{"formula": "amorphous InGaZnO_x (In/Ga/Zn molar ratio 2/1/3)", "case": "O atom (bonded to 2 In and 2 Zn; 2.92 Å from the defect) at an O vacancy holding one H (charge +1; as H on metal; the missing O was bonded to 2 In and 2 Zn; nearest metals In at 1.9 Å, Zn at 1.9 Å, In at 2.4 Å, Zn at 2.4 Å and Zn at 3.7 Å)", "xc": "HSE06 on r²SCAN geometries", "remark": "such values missed their lab check; a learned potential made the glass", "electric quadrupole coupling constant C_Q of the O-17 nucleus [MHz]": -3.63}
{"formula": "molybdenum (111) substrate carrying an adsorbed layer of atomic fluorine", "case": "1.2 nm² of surface per periodic cell", "xc": "RPBE//rev-vdW-DF2", "remark": "the surface itself rearranges", "integral formation energy per adsorbate at 17.5 nm⁻², referred to gaseous F2 [eV]": -3.13, "integral formation energy per adsorbate at 20.0 nm⁻², referred to gaseous F2 [eV]": -3.06}
{"formula": "a Si dangling bond (backed by two N and one O) near the interface of Si2N2O on Si(001)", "case": "3.5 Å into the amorphous Si2N2O from interface 1, total charge 0, reaction: Si-H + H′2 → Si-H′ + HH′", "xc": "r²SCAN+rVV10 + transition-state theory with a kT/h prefactor", "remark": "one path at one site in one model; not checked against measurements", "log10(kf/s⁻¹) with zero-point energy correction at 125 °C": -10.7, "log10(kf/s⁻¹) with zero-point energy correction at 400 °C": -0.8, "zero-point-corrected log10 of the reverse reaction rate in s⁻¹ at 125 °C": -19.4, "zero-point-corrected log10 of the reverse reaction rate in s⁻¹ at 400 °C": -6.0}
{"formula": "reaction Al(N(CH3)2)2* + TiCpCl3* → Al(N(CH3)2)2Cl* + TiCpCl2* on Al-terminated Al3Ti(110)", "xc": "harmonic transition-state theory on r²SCAN+rVV10//rev-vdW-DF2", "remark": "the same calculation in rev-vdW-DF2 missed its lab check on barriers; may include the slab's own magnetism", "lg(kf/s⁻¹) at 200 °C, site-normalised, unit coverages": 10.5, "lg(kf/s⁻¹) at 300 °C, site-normalised, unit coverages": 10.6, "lg(kf/s⁻¹) at 400 °C, site-normalised, unit coverages": 10.7, "common logarithm of the rate constant of the back reaction in s⁻¹ per site, at 300 °C and unit coverages": 1.6}
{"formula": "amorphous InGaO_x (In/Ga = 2/1)", "case": "In atom (bonded to 5 O at 2.08 to 2.24 Å), undefected host, quenched structure no. 1", "xc": "r²SCAN with semicore states", "remark": "such values missed their lab check, which had only other elements; a learned potential made the glass", "C_Q (e²qQ/h) of ¹¹⁵In [MHz]": 212}
{"formula": "single gas-phase pair of neutral Zn and As atoms", "case": "collision: head-on, energy: CM frame, electronic state: lowest found", "xc": "scalar-relativistic CCSD(T)", "remark": "not checked against measurements", "minimum interatomic separation R_min in a collision at 1 eV [Å]": 1.967, "minimum interatomic separation R_min in a collision at 3 eV [Å]": 1.763, "minimum interatomic separation R_min in a collision at 10 eV [Å]": 1.513, "minimum interatomic separation R_min in a collision at 30 eV [Å]": 1.266, "minimum interatomic separation R_min in a collision at 100 eV [Å]": 1.004, "minimum interatomic separation R_min in a collision at 300 eV [Å]": 0.798}
{"formula": "wurtzite-type Al0.75Sc0.25N containing Si at 6.25% of cation sites and charge-balancing cation vacancies at 2.08% of cation sites", "case": "(0001) film, equibiaxial strain -3%, one SQS realization, cell contents Al32Sc12Si3N48", "xc": "GGA-PBEsol", "remark": "the same calculation in r2SCAN+rVV10 missed its lab check", "high-frequency relative permittivity ε∞ perpendicular to c": 5.20, "electronic contribution-only relative permittivity ε∞,33, 3 ∥ c": 5.48}
{"formula": "interstitial hydrogen near the SiO2-on-Si0.75Ge0.25(001) interface, Si0.75Ge0.25 strained to Si", "case": "2.0 Å from interface 2 in a-SiO2, bonded to 1 O for q = +1 and to 1 H for q = -1", "xc": "r²SCAN", "remark": "one site in one model; a metastable level in HSE06; the defect moves or rebonds away from this site; its depth differs with its charge; the same calculation in HSE06 missed its lab check", "Et − Ev (0/-1), Si0.75Ge0.25 [eV]": 0.34}
{"formula": "SiO2 on (11-20) 4H-SiC", "case": "O atom (bonded to 2 Si at 1.63 to 1.64 Å with an angle of 138°; 2.7 Å from the defect's centre; 3.7 Å into the amorphous SiO2 from the interface) at interstitial C (charge 0; 4.7 Å into the amorphous SiO2 from the interface) in a stack", "xc": "PBEsol ΔSCF on HSE06 geometries", "remark": "atoms' shifts narrowly missed their lab check; one small model of the interface", "oxygen 1s binding energy minus its average over the interior of the amorphous SiO2 lacking the defect [eV]": -0.06, "O 1s binding energy shift due to initial-state effects, relative to the line averaged over the interior of the amorphous SiO2 before the defect is introduced [eV]": 0.26, "O 1s final-state shift, referenced to the mean peak position in the interior of the pristine amorphous SiO2 [eV]": -0.32}
{"formula": "bare NiAl(110) surface", "case": "C atom (bonded to 3 H and O) of intact adsorbed MeOH, coverage 1.08 × 10¹⁴ cm⁻²", "xc": "r²SCAN ΔSCF on r²SCAN+rVV10 geometries", "remark": "not checked against measurements", "core-level C 1s binding-energy shift (relative to C bonded to 3 H and O in gaseous MeOH, after adding the adsorbate-free surface's work function) [eV]": -0.79, "initial-state part of the C 1s shift (relative to C bonded to 3 H and O in gaseous MeOH, after adding the adsorbate-free surface's work function) [eV]": 1.74, "final-state (screening) part of the C 1s shift (relative to C bonded to 3 H and O in gaseous MeOH, after adding the adsorbate-free surface's work function) [eV]": -2.53}
{"formula": "PtSi (platinum silicide)", "sg": "Pnma", "case": "fluorine in an interstitial position", "xc": "GGA-PBEsol", "remark": "the crystal distorts easily, so it may depend on the cell; a host atom left its site as it relaxed", "relaxation volume V_rel calculated with a supercell of 192 lattice sites [Å3]": 14.1, "distance from the point-defect atom to the closest silicon atom [Å]": 1.62, "QTAIM charge of the F defect atom [e]": -0.90}
{"formula": "gaseous CHCl", "case": "name: chloromethylene", "xc": "r²SCAN-D4//ωB97X-D3(BJ)", "remark": "a ground state's spin is unsure", "electronic energy of the triplet state with respect to the singlet state [eV]": -0.01}